DFT results

Calculations on cubic Ge1 O2 (Fm3̄m) with HISS (remark: doubtful: it includes the strain energy of another functional's geometry) yield a total-energy difference E − E_Pa3̄ of 625.1 meV atom⁻¹.